DD-PBE0 on HSE06 geometries run on GaN, complex of As on the N site and a missing N atom, charge 0, spin 1/2, about Cs symmetry, nucleus: As with 4 Ga at 2.27 to 2.31 Å, part of the defect, 3.56 Å from the atom with the most spin (remark: the isotropic part lacks core polarization) finished: isotropic part of the ⁷⁵As hyperfine interaction = -18.8 MHz, ⁷⁵As dipolar hyperfine coupling A_dip (A∥ = A_iso + 2A_dip) = -1.46 MHz
PBEsol run on Hf0.5Zr0.5O2 (polar orthorhombic Pca2₁) doped with Ga on 6.25% of the cation sublattice and charge-balanced by vacancies on 1.56% of O sites, (001) film at -1% biaxial strain, one quasi-random Hf15Zr15Ga2O63 cell, single domain, axis 1 the long one and 3 along the polarization as counted from fluorite (remark: not checked against measurements) finished: 33 component of the piezoelectric stress tensor e = -0.77 C m⁻², 31 component of the piezoelectric stress tensor e = -0.72 C m⁻², 32 component of the piezoelectric stress tensor e = -1.49 C m⁻², 15 component of the piezoelectric stress tensor e = -0.06 C m⁻², 24 component of the piezoelectric stress tensor e = 0.99 C m⁻²
transition-state theory on optB88-vdW//r2SCAN+rVV10 run on amorphous Al2O3 with 7.2 OH/nm², reaction [C2H5O]* + Ru(tmm)(CO)3 → [C2H5O]Ru(tmm)(CO)2* + CO (Ru(tmm)(CO)3 = tricarbonyl(trimethylenemethane)ruthenium) at a full inhibitor layer of ethanol (bound by EtOH + OH* → C2H5O* + H2O; 5.4 per nm²), 1.11 nm² cell, gas at 10 Pa (remark: not checked against measurements; one patch of a glass that a learned potential made; the slab has a lower form; with estimated vibrations) finished: log10 of net reaction events per site per second at 150 °C, disregarding competing reactions = -17.5, log10 of net reaction events per site per second at 250 °C, disregarding competing reactions = -14.4, log10 of net reaction events per site per second at 350 °C, disregarding competing reactions = -12.4
LAK on r2SCAN geometries run on am-InGaZnO4, O atom (bonded to 2 In and 1 Zn; 2.64 Å from the defect) at an O vacancy holding two H (charge 0; as two H on metals; the missing O was bonded to 1 Ga and 3 Zn; nearest metals Zn at 1.7 Å, Zn at 1.9 Å, Zn at 2.5 Å, Ga at 3.1 Å and In at 3.4 Å) (remark: such values missed their lab check; a learned potential made the glass) finished: oxygen-17 quadrupolar coupling C_Q = 4.70 MHz
r2SCAN run on amorphous In-Ga-Zn oxide (In:Ga:Zn = 2:1:3), In atom (neighbours O at 2.09, 2.20, 2.21, 2.21, 2.25 and 2.27 Å; nearest metal Zn at 3.03 Å; 3.64 Å from the defect) at an O vacancy (charge +1; the missing O was bonded to 2 In and 2 Zn; nearest metals Zn at 2.0 Å, In at 2.0 Å, In at 2.4 Å, Zn at 2.8 Å and In at 3.4 Å) (remark: a learned potential made the glass; it may ionize in a larger cell; this form is never the stable one in HSE06) finished: spin-up minus spin-down s-electron count in the atomic PAW sphere = 0.004 electrons, p-electron spin moment of the atom within its PAW sphere = 0.000 electrons, d-projected spin population within the atomic PAW sphere = 0.000 electrons
rev-vdW-DF2 run on Cu(acac)2 adsorbed on Al-terminated θ-CuAl2(001) precovered with 2.7 CH3CH(CH2)CH3 per nm², 1.83 nm² cell, acac: acetylacetonate (remark: this method missed its lab check on clean surfaces; the surface itself rearranges; it may split as it lands; a bond is so stretched that an adsorbate may be little more than its pieces; the search may have missed a lower arrangement of the layer) finished: change in adsorbate binding energy from the clean surface (positive = weakened, negative = strengthened) = 0.44 eV
r2SCAN run on wurtzite GaN containing 8.33 at.% indium relative to total cations, (0001) film at -1% biaxial strain, one quasi-random Ga44In4N48 cell (remark: not checked against measurements) finished: cell parameter a = 3.182 Å, unit-cell edge c = 5.254 Å
rev-vdW-DF2//r2SCAN+rVV10 run on Ir(s) (space group Fm-3m), etch reaction Ir(s) + 2 HCOOH(g) → Ir(HCOO)2(g) + H2(g) (remark: only r2SCAN+rVV10 has a lab check's verdict) finished: total reaction energy per atom removed = 4.08 eV
ωB97X-D3(BJ) run on the transition state of the gas-phase oxidative addition Pt(acac)2 + Si2H6 → Pt(SiH3)2(acac)2, singlet path; acac: acetylacetonate finished: length of the Si-Si bond being cleaved = 2.46 Å, Si-Si Mayer bond order (breaking bond) = 0.90, r_Pt–Si (forming bond) = 2.63 Å
LAK run on tetragonal Ca2Au2Pb (space group P4/mbm, No. 127), r2SCAN structure finished: vF (Fermi-surface average) = 8.92 ×10⁵ m/s
HISS run on W on In's site near the interface of amorphous Al2O3 on bixbyite In2O3(001), 6.6 Å into the bixbyite In2O3 from interface 1 (remark: one site in one model; the same calculation in HSE06 missed its lab check) finished: +3/+2 transition level above the VBM of bixbyite In2O3 = 2.88 eV
ωB97M(2)//PBE0-D3(BJ) run on the gas-phase reaction SiH2(NMe3) → SiH2 + NMe3 (remark: not checked against measurements) finished: bond strength as the dissociation enthalpy at T = 298 K = 142.5 kJ/mol
B2GP-PLYP-D3(BJ)//ωB97X-D3(BJ) run on gaseous AsFCl⁻, singlet, anion of: chlorofluoroarsenic finished: singlet–triplet splitting ΔEST (triplet minus singlet, no ZPE) = 0.08 eV
HSE06 ΔSCF on r2SCAN+rVV10 geometries run on α-cristobalite SiO2(101) surface with 4.9 single silanol groups per nm², Si atom (in C5H15N2Si; bonded to 2 N and C, and to O of the surface) of the adsorbed product of the step O-H* + SiMe2(NMe2)2 → O-SiMe(NMe2)2* + CH4, coverage 0.61 per nm² (remark: not checked against measurements; the product may have lower forms) finished: Si 2p3/2 binding energy shift with respect to Si bound to 2 N and 2 C in gas-phase bis(dimethylamino)dimethylsilane = 1.09 eV
HSE06 on r2SCAN geometries run on GaAs (F-43m) with Se on 3.7% of the As sites (8.1×10²⁰ cm⁻³), periodic array of neutral dopants, at the undoped r2SCAN lattice, no spin-orbit coupling (remark: this method missed its lab check; the sampled k-points may miss some valleys) finished: electron conductivity effective mass = 0.211 m_e, ħω_p = 2.31 eV
r2SCAN run on crystalline InGaZnO4 (R3m) containing 7.7×10²⁰ cm⁻³ of substitutional Si on 6.25% of the In positions, crystal with Ga and Zn in separate layers, periodic array of neutral dopants, at the undoped r2SCAN lattice, no spin-orbit coupling (remark: not checked against measurements) finished: EF − EC (undoped host with the same number of electrons in jellium) = 1.003 eV
r2SCAN+rVV10//rev-vdW-DF2 run on elementary step CNC(CH2)NC* → CH2CNC* + CN* on Ru(0001) at an N precoverage of 3.9 nm⁻², 1.02 nm² cell (remark: not checked against measurements; the layer rearranges into a higher form than its reference, and a lower one may exist; the search may have missed a lower arrangement of the layer) finished: energy of reaction with all species adsorbed separately = 0.14 eV
r2SCAN-D4//ωB97X-D3(BJ) run on reactant-complex minimum on the gas-phase potential energy surface for MoOF4 + cyclo[CH2SiH2CH2SiH2] → MoO(CH2SiH2CH2SiH2F)F3, singlet; second reactant: a molecular model of a carbosilane ring of two Si; surface modeled: a low-k organosilicate (remark: not checked against measurements) finished: ΔH(298 K) relative to separated reactants = -25.7 kJ/mol
scalar-relativistic Hartree-Fock run on isolated neutral Br–Ir atom pair, lowest electronic state found, relative to the separate atoms (remark: not checked against measurements; lacks spin-orbit coupling, which matters here) finished: interatomic potential energy U(r) at r = 1.8 Å = 4.094 eV, interatomic potential energy U(r) at r = 2 Å = 0.298 eV, interatomic potential energy U(r) at r = 2.2 Å = -1.196 eV
LC-ωPBE-D3(BJ)/SMD//B3LYP-D4 with no outer waters run on aqueous conversion of [Zr(H3SiO4)(OH)(H2O)6]²⁺ (dodecahedral, singlet, ligand bound by 1 O, protonated at O ×3) to [Zr(H3SiO4)(OH)(H2O)4]²⁺ (octahedral, singlet, ligand bound by 1 O, protonated at O ×3), balanced by liquid water; ligand, in any protonation state: silicate (remark: not checked against measurements) finished: ΔG°(25 °C) = -18.2 kJ/mol
CCSD(T)//ωB97X-D3(BJ) run on gas-phase ion-pair formation e⁻ + AsHMe → AsMe⁺ + H⁻ + e⁻ (remark: not checked against measurements) finished: thermodynamic threshold (T = 0 K) = 10.76 eV
RPBE run on regular Si-Si bond near the SiO2/Si0.75Ge0.25(001) interface with Si0.75Ge0.25 strained to Si, 1.6 Å into the Si0.75Ge0.25 from interface 1, total charge 0, reaction: Si-Si + H2 → Si-H + H-Si (remark: one path at one site in one model; the reactants have a lower arrangement; not checked against measurements) finished: energy barrier from the initial state to the transition state = 1.45 eV, reaction energy = 0.08 eV
B2GP-PLYP-D3(BJ)//ωB97X-D3(BJ) run on ionizing collision of an electron with a free POBr2 molecule producing POBr + Br⁺ + 2e (remark: not checked against measurements) finished: thermodynamic threshold (T = 0 K) = 12.73 eV
PBEsol run on tantalum at a Σ5 (001) twist boundary in body-centered cubic molybdenum, 1.01 solute atoms per nm² (remark: the same calculation in r2SCAN missed its lab check) finished: impurity segregation energy at its preferred segregation site, relative to its preferred site in bulk molybdenum (negative if bound) = -0.04 eV